{"compound": "intermetallic VCrPt₆", "space_group": "P4/mmm", "system": "(001)-plane biaxial strain: +0.75%", "method": "r2SCAN meta-GGA", "cell volume per atom [Å^3/atom]": 14.9}
{"compound": "intermetallic Fe₆PtPd", "space_group": "Fm-3m", "method": "r2SCAN meta-GGA", "cell volume per atom [Å^3/atom]": 13.2}
{"compound": "L21 Ni₂VAl", "method": "r2SCAN meta-GGA", "cell volume per atom [Å^3/atom]": 11.9}
{"compound": "rhenium silicide (Re₃Si)", "space_group": "Fm-3m", "method": "DFT (PBEsol)", "cell volume per atom [Å^3/atom]": 13.9}